DFT results

DFT-HSE06 run on tetragonal calcium yttrium selenide (Ca6YSe8) in I4/mmm, no. 139, Cd substitutional on Ca, 1 of 12 replaced finished: DOS within ~0.4 eV of EF = 0.375 states/eV per atom
DFT-HSE06 run on LaOH in R-3m, neutral La vacancy, 24-atom cell, from the pure elements (remark: doubtful: it includes the strain energy of another functional's geometry) finished: E_form = 11.76 eV
HSEsol run on Y4RuIr2 in R-3m finished: computed Eg = 0.00 eV
MACE-MPA-0 (machine-learned potential) run on tetragonal Cr-Ni compound CrNi4 in I4/m, no. 87 finished: volume per atom = 11.1 Å³ per atom
MACE-MPA-0 (machine-learned potential) run on tetragonal Ru-Cu-Al compound Ru3CuAl4 in P4/mmm, no. 123, neutral O interstitial, 32-atom cell, μi = μi(pure element) finished: E_form = -0.78 eV
DFT-r2SCAN run on trigonal platinum silver telluride (Pt2AgTe3) in P-3m1, no. 164 finished: volume per atom = 24.6 Å³ per atom
DFT-PBEsol run on cesium rhenium chloride (CsReCl6), (11-20) thin film, about 14 Å thick, orientation given in the ordered crystal's axes, with iodine in place of the outermost chlorine finished: electron work function = 5.81 eV
PET-OMat-S (machine-learned potential) run on FeNi7 in P-6m2 finished: elastic stiffness coefficient c44 = 60.18 GPa, VRH Poisson's ratio = 0.307
optPBE-vdW run on ZrCoGe in Pnma, (010) surface, 3.9 Å film finished: DOS within ~0.2 eV of EF = 1.088 states/eV per atom
DFT (LDA) run on tetragonal aluminum hafnium niobium oxide (AlHfNbO6) in P4_2nm, no. 102, neutral Nb-on-Hf antisite defect, 36-atom supercell finished: net magnetic moment of the simulation cell (spin only) = 1 μB, largest on-site spin moment = 0.414 μB
DFT-PBEsol run on monoclinic NSSc4 (010) in C2/m, no. 12, 5.0 Å slab finished: DOS within ~0.2 eV of EF = 1.281 states/eV per atom
DFT-PBEsol run on hexagonal cesium molybdenum sulfide (CsMo3S3) in P6_3/m, no. 176, (0001)-oriented surface, 8.8 Å slab finished: computed Eg = 0.16 eV
DFT-HSE06 run on monoclinic Ca-Cu-Ga compound Ca3Cu7Ga2 in C2/m, no. 12, Si substitutional on Ga, 1 of 6 replaced finished: DOS within ~0.4 eV of EF = 0.383 states/eV per atom
DFT-HSE06 run on Pb2HfTiO6 in P-1, N substituting for O (site 6 of 6), 1 in 24 finished: computed max. energy gap near EF = 1.876 eV, computed HOMO-LUMO gap = 1.876 eV, net magnetic moment of the simulation cell (spin only) = 1 μB, largest on-site spin moment = 0.697 μB
DFT-PBEsol run on orthorhombic Ti-W-Co-Ni compound TiWCoNi in Pmmm, no. 47 finished: volume per atom = 12.7 Å³ per atom
DFT-r2SCAN run on LiRhS2 in P-3m1, (10-10) surface, 12.4 Å film finished: average nearest-neighbor distance = 2.392 Å, film thickness t from the outermost nuclear positions = 11.09 Å, minimum distance between any two atoms = 2.262 Å
r2SCAN+D4 run on rhombohedral Ca2Cl2S in R-3m, no. 166, two-dimensional structure, layer number N = 1 finished: ionization potential (IP) = 7.37 eV
LAK run on SrPt3Al2 in P6/mmm, Si substituting for Al, 25% Si (remark: doubtful) finished: DOS within ~0.4 eV of EF = 0.288 states/eV per atom
DFT-r2SCAN run on monoclinic niobium titanium carbide (Nb2TiC3) in C2/m, no. 12, neutral Nb monovacancy (site 3 of 3), 36-atom supercell finished: mean outward relaxation of the nearest neighbours around the defect = 0.057 Å, maximum host-atom displacement = 0.111 Å
PBEsol+U+SOC run on Nb5Se4 in I4/m, Gd substituting for Nb (12-fold site), 1 in 15 finished: DOS within ~0.4 eV of EF = 0.576 states/eV per atom, net magnetic moment of the simulation cell (spin only) = 7.107 μB, largest on-site spin moment = 6.889 μB, maximum absolute local orbital moment = 0.000 μB
DFT-PBEsol run on rhombohedral Zr-Nb-Fe-Co compound ZrNbFeCo3 in R3m, no. 160 finished: volume per atom = 12.8 Å³ per atom
DFT-PBEsol run on tetragonal Ca-Mg-Hf compound CaMg14Hf in P4/mmm, no. 123, neutral Mg monovacancy (site 4 of 5), 32-atom cell, μi = μi(pure element) finished: E_form = 1.43 eV
DFT-HSE06 run on monoclinic scandium copper silicide (Sc2Cu2Si3) in P2_1/m, no. 11, neutral Cu-on-Sc antisite defect (12-fold site), 28-atom cell, μi = μi(pure element) (remark: doubtful: it includes the strain energy of another functional's geometry) finished: E_form = 3.05 eV
DFT (LDA) run on tetragonal magnesium lanthanum silicide (MgLa2Si2) in P4/mbm, no. 127, Ca substitutional on La, 1 of 12 replaced finished: DOS within ~0.4 eV of EF = 0.488 states/eV per atom
DFT-r2SCAN run on CoNi4Pd in P4/mmm finished: DOS within ~0.4 eV of EF = 1.136 states/eV per atom, spin polarization ratio near the Fermi energy = -72.65 %, largest on-site spin moment = 1.975 μB
AM05 run on monoclinic Ge9Si2Sn in Cm, no. 8, As substitutional on Ge (site 4 of 9), 1 of 27 replaced (remark: doubtful: it includes the strain energy of another functional's geometry) finished: substitution energy = 0.47 eV
DFT-HSE06 run on Ag2PdCoF6 in P-1 finished: largest on-site spin moment = 2.749 μB
rSCAN run on orthorhombic ordered WGe0.75Si1.25 in Amm2, no. 38 finished: DOS within ~0.4 eV of EF = 0.144 states/eV per atom
DFT-r2SCAN run on tetragonal BGeNaO4 in I-4, no. 82 finished: cell length a = 4.810 Å, c = 6.891 Å
SevenNet-0 (machine-learned potential) run on monoclinic scandium indium gallium nitride (Sc2In3Ga3N8) in Cm, no. 8, neutral Ga monovacancy (site 3 of 3), 32-atom cell, μi = μi(pure element) (remark: doubtful: the cell, or its vacuum, may be too small for this result) finished: E_form = 5.21 eV
DFT-HSE06 run on orthorhombic Mg-Y-Rh compound MgYRh in Pnma, no. 62, Zn substitutional on Mg, 1 of 8 replaced finished: DOS within ~0.4 eV of EF = 0.428 states/eV per atom
DFT (LDA) run on triclinic silica in P1, no. 1, F substitutional on O (site 7 of 8), 1 of 16 replaced finished: net magnetic moment of the simulation cell (spin only) = 1 μB, largest on-site spin moment = 0.309 μB